Simulation summary

[HSE06] orthorhombic Mg3WN4 (space group Fmm2): calculated Eg = 2.51 eV